Calculated properties

1. Ir(111) surface with a 1/4 ML (2×2) oxygen overlayer in fcc hollow sites, surface Ir atom (bonded to 9 Ir, and to Cl of the adsorbate; 1.2 Å below the adsorbate-free surface's top heavy atom; one of 2 alike) beside reacted NbCl5 (split into Cl4Nb (on Ir and O) and Cl (on Ir)), adsorbed at a surface density of 0.98 × 10¹⁴ per cm²: RPBE ΔSCF on r²SCAN+rVV10 geometries (remark: its lab check passed, but had no case like this; other products may be lower) Ir 4f7/2 core-level binding energy (CLBE, Fermi-level reference, aligned to one measured peak) 60.63 eV, Ir 4f7/2 core-level shift with respect to the substrate line -0.18 eV